Computed values

HSE06 on r2SCAN geometries gives a Ga atom (bonded to 4 O at 1.82 to 1.88 Å) in a-InGaZnO (In:Ga:Zn = 2:2:1) (defect-free quenched configuration #2) (remark: such values missed their lab check; a learned potential made the glass) a NQCC C_Q for Ga-71 of -14.3 MHz. LAK gives As2 La1 Ru2 (space group I4/mmm) (cell and coordinates from the r²SCAN meta-GGA) a specific Sharvin conductance, (001) plane of 0.660 ×10¹⁵ S/m², a specific Sharvin conductance, (100) plane of 0.392 ×10¹⁵ S/m², a specific Sharvin conductance, (110) plane of 0.380 ×10¹⁵ S/m², a specific Sharvin conductance, (101) plane of 0.448 ×10¹⁵ S/m² and a specific Sharvin conductance, (111) plane of 0.417 ×10¹⁵ S/m². ωB97M-V//r2SCAN+rVV10 predicts that hexafluoroacetylacetone (enol) adsorbed on amorphous SiO2 with 4.1 OH/nm² (1.45 nm² surface unit cell) (remark: not checked against measurements; one patch of a glass that a learned potential made; the slab has a lower form) has a non-dissociative adsorption energy (negative if bound) of -0.91 eV. r2SCAN+rVV10 predicts that a free-standing (101) film of 12 cation layers cut from polar orthorhombic (Pca21) Hf0.5Zr0.5O2 (polar axis c, Hf and Zr in alternate planes, with 3 H2O taken up on each face and 1 × (H⁺ taken off on the positive face and H⁺ added on the negative face) per 37 Å² cell) (remark: not checked against measurements) has a deviation of the cation interplanar spacing d_1,2 from its bulk value (planes indexed from the surface with positive polarization charge) of -9.7 %, a deviation of the cation interplanar spacing d_2,3 from its bulk value (planes indexed from the surface with positive polarization charge) of 4.8 %, a deviation of the cation interplanar spacing d_3,4 from its bulk value (planes indexed from the surface with positive polarization charge) of -2.1 %, a deviation of the cation interplanar spacing d_4,5 from its bulk value (planes indexed from the surface with positive polarization charge) of 0.3 %, a deviation of the cation interplanar spacing d_5,6 from its bulk value (planes indexed from the surface with positive polarization charge) of -0.2 % and a deviation of the cation interplanar spacing d_6,7 from its bulk value (planes indexed from the surface with positive polarization charge) of -0.1 %. r2SCAN+rVV10 gives hexamethyldisiloxane adsorbed on hydroxylated α-Al2O3(0001), with 15.3 bridging OH per nm² (0.73 intact molecules per nm²) a deformation energy of the surface of 0.01 eV, an adsorbate distortion energy of 0.05 eV, an interaction energy (E_int) of the distorted fragments, adsorbate and surface of -0.83 eV and a ΔEc,nl on adsorption (nonlocal dispersion term) of -0.49 eV. r2SCAN + Boltzmann transport with a constant mean free path predicts that Hf2 Ni1 P1 (space group P2_1/m) (r2SCAN-relaxed structure, b < a < c) (remark: this method missed its lab check; so anisotropic that a polycrystal's value can lie far from the mean) has an apparent carrier density 1/(e·abs(⟨RH⟩)) at 295 K of 2.38 ×10²² cm⁻³ and a carrier Hall mobility normalised to a mean free path of 1 nm at 295 K of 1.39 cm² V⁻¹ s⁻¹. RPBE//rev-vdW-DF2 gives ZrBr3 adsorbed on Si-terminated ZrSi2(021) (axes c < a < b) (remark: the same calculation in rev-vdW-DF2 missed its lab check) an adsorption energy, with more negative values meaning stronger binding of -2.03 eV and a formation energy relative to Zr(s), HBr(g) and H2(g) of -5.00 eV. harmonic transition-state theory on rev-vdW-DF2 predicts that the reaction BO* → B* + O* on Al-terminated γ-TiAl(110) (remark: this method missed its lab check on barriers) has a log10 k_fwd (s⁻¹) at 200 °C of 2.9, a log10 k_fwd (s⁻¹) at 300 °C of 4.5, a log10 k_fwd (s⁻¹) at 400 °C of 5.7 and a log10 of the reverse rate constant in s⁻¹ at 300 °C, per site at unit coverages of 2.2.